| Compound | Symmetry | Theory | Remark | Magnetic moment [μB/atom] |
|---|---|---|---|---|
| Y2PI2 | R-3m | r2SCAN+rVV10 | - | 0.0 |
| Cs₂ZnTe₂ | Ibam, No. 72 | r2SCAN+rVV10 | - | 0.0 |
| BiInTe | Pbam, No. 55 | r2SCAN+rVV10 | - | 0.0 |
| CuZr₄S₈ | P3m1, No. 156 | DFT (r2SCAN) | - | 0.0 |
| Mg15MnS16 | Im-3m | r2SCANh | the magnetic order is undecided | 0.2 |
| LiSr₂ReN₄ | P2₁/m, No. 11 | DFT (r2SCAN) | - | 0.0 |
| C₂H₄B₂O₂ | C2/c, No. 15 | r2SCAN+rVV10 | - | 0.0 |
| Mn₅Os₃ | Cmmm, No. 65 | DFT (r2SCAN) | - | 0.4 |
| Mg₂NbN₃ | Cmc2₁, No. 36 | DFT (r2SCAN) | - | 0.0 |
| La₄PtTe₃ | Cmmm, No. 65 | DFT (r2SCAN) | - | 0.0 |
| WFe3Al2 | Cmmm | DFT (r2SCAN) | - | 0.0 |
| Hg4Te3Se | P-4m2 | r2SCAN+rVV10 | - | 0.0 |